Task: estimate the DFT (r2SCAN) result for Cu at the Ti position (CuTi) in tetragonal barium titanate (remark: the perfect host is probably unstable at 0 K; this charge state isn't settled).
Answer: minimum Cu–O interatomic distance in charge state +1 1.91 Å and displacement of Cu from the lattice site in charge state +1 0.09 Å

Task: estimate the DFT (r2SCAN) result for Cu at the Si position (CuSi) in tetragonal ZrSiO4 (zirconium silicate) in I41/amd.
Answer: minimum Cu–O interatomic distance in charge state -1 1.80 Å, displacement of Cu from the lattice site in charge state -1 0.01 Å, minimum Cu–O interatomic distance in charge state -2 1.84 Å, displacement of Cu from the lattice site in charge state -2 0.04 Å, minimum Cu–O interatomic distance in charge state -3 1.87 Å and displacement of Cu from the lattice site in charge state -3 0.06 Å

Task: estimate the hybrid DFT (HSE06) result for an interstitial Cu atom (Cu_i) in tetragonal germanium dioxide.
Answer: minimum Cu–O interatomic distance in charge state +2 1.80 Å and minimum Cu–O interatomic distance in charge state +1 1.93 Å

Task: estimate the hybrid DFT (HSE06) result for Cu at the Al position (CuAl) in YAG (YAG) in Ia-3d (lattice site of multiplicity 16 and Wyckoff letter a, bonded to 6 O, bond lengths averaging 1.92 Å).
Answer: minimum Cu–O interatomic distance in charge state +2 1.89 Å, displacement of Cu from the lattice site in charge state +2 0.00 Å, minimum Cu–O interatomic distance in charge state +1 1.86 Å, displacement of Cu from the lattice site in charge state +1 0.00 Å, minimum Cu–O interatomic distance in charge state 0 1.98 Å and displacement of Cu from the lattice site in charge state 0 0.00 Å